First-principles data

## Pt3AlSi5 (C2/c)
r2SCAN meta-GGA results
states at Fermi level with spin-orbit coupling: 0.16 per eV per atom
cohesive energy with spin-orbit coupling: 5.28 eV/atom

## Pb2NiUS5 (Cmc2_1)
r2SCAN meta-GGA results
states at Fermi level with spin-orbit coupling: 0.41 per eV per atom

## Ba8PtAg2Au (P2/m)
r2SCAN meta-GGA results
states at Fermi level with spin-orbit coupling: 0.82 per eV per atom

## Sc5PdPt2 (Pbam)
r2SCAN meta-GGA results
states at Fermi level with spin-orbit coupling: 0.68 per eV per atom

## Y3Ir3Ga (Cmcm)
r2SCAN meta-GGA results
states at Fermi level with spin-orbit coupling: 0.51 per eV per atom

## HfFe4Rh (F-43m)
r2SCAN meta-GGA results
states at Fermi level with spin-orbit coupling: 0.69 per eV per atom
cohesive energy with spin-orbit coupling: 5.17 eV/atom

## Ac2MnSbS6 (P2_1/c)
r2SCAN meta-GGA results
states at Fermi level with spin-orbit coupling: 0.12 per eV per atom

## Sr2NiRh4Sb3 (P-4m2)
r2SCAN meta-GGA results
states at Fermi level with spin-orbit coupling: 0.60 per eV per atom

## PbCoPtO6 (P-31c)
r2SCAN+U results
states at Fermi level with spin-orbit coupling: 0.53 per eV per atom

## Zr2AuGa2 (C2/m)
r2SCAN meta-GGA results
states at Fermi level with spin-orbit coupling: 0.36 per eV per atom

## HfTaC (Pnma)
r2SCAN meta-GGA results
states at Fermi level with spin-orbit coupling: 0.46 per eV per atom
cohesive energy with spin-orbit coupling: 7.74 eV/atom

## TlGaGeTe3 (Cmcm)
r2SCAN+rVV10 results
states at Fermi level with spin-orbit coupling: 0.016 per eV per atom

## Y3W2N6 (I4/mmm)
r2SCAN meta-GGA results
states at Fermi level with spin-orbit coupling: 0.22 per eV per atom
cohesive energy with spin-orbit coupling: 6.37 eV/atom

## Ba3AgAu (P-1)
r2SCAN meta-GGA results
states at Fermi level with spin-orbit coupling: 0.87 per eV per atom

## W2Mo6Cr (P-3m1)
r2SCAN meta-GGA results
states at Fermi level with spin-orbit coupling: 0.51 per eV per atom

## La2Ir3PtGa4 (P-4m2)
r2SCAN meta-GGA results
states at Fermi level with spin-orbit coupling: 0.52 per eV per atom

## TiTa2Nb3 (C2/m)
r2SCAN meta-GGA results
states at Fermi level with spin-orbit coupling: 1.49 per eV per atom
cohesive energy with spin-orbit coupling: 6.44 eV/atom

## Mn2WSe4 (P1)
r2SCAN meta-GGA results
states at Fermi level with spin-orbit coupling: 0.28 per eV per atom

## Co5Sn7 (I4mm)
r2SCAN meta-GGA results
states at Fermi level with spin-orbit coupling: 0.41 per eV per atom

## Tl4Ce3MnS8 (R-3m)
r2SCAN+rVV10 results
states at Fermi level with spin-orbit coupling: 0.86 per eV per atom

## La2MgNi4Sb3 (P-4m2)
r2SCAN meta-GGA results
states at Fermi level with spin-orbit coupling: 0.56 per eV per atom

## ScGeTe3 (P2_1/m)
r2SCAN+rVV10 results
states at Fermi level with spin-orbit coupling: 0.36 per eV per atom

## Ti5Mn4Pt (P4/mmm)
r2SCAN meta-GGA results
states at Fermi level with spin-orbit coupling: 0.49 per eV per atom
cohesive energy with spin-orbit coupling: 4.46 eV/atom

## telluronevskite (Bi3TeSe2) (P-3m1)
r2SCAN+rVV10 results
states at Fermi level with spin-orbit coupling: 0.04 per eV per atom

## Fe5Sn (P-3m1)
r2SCAN meta-GGA results
states at Fermi level with spin-orbit coupling: 0.54 per eV per atom

## Hf4Ir2In5 (P2/m)
r2SCAN meta-GGA results
states at Fermi level with spin-orbit coupling: 0.36 per eV per atom

## Ag6AuS4 (Cm)
r2SCAN meta-GGA results
states at Fermi level with spin-orbit coupling: 0.57 per eV per atom

## Rb3TlF7 (Cm)
r2SCAN meta-GGA results
states at Fermi level with spin-orbit coupling: 0.21 per eV per atom

## Y5RhAu2 (Pbam)
r2SCAN meta-GGA results
states at Fermi level with spin-orbit coupling: 0.71 per eV per atom

## MoSi2-type HfPd2
r2SCAN meta-GGA results
states at Fermi level with spin-orbit coupling: 0.59 per eV per atom

## BaAu2GaSn (P4/nmm)
r2SCAN meta-GGA results
states at Fermi level with spin-orbit coupling: 0.52 per eV per atom

## Y2Mg3Au2 (C2/m)
r2SCAN meta-GGA results
states at Fermi level with spin-orbit coupling: 0.49 per eV per atom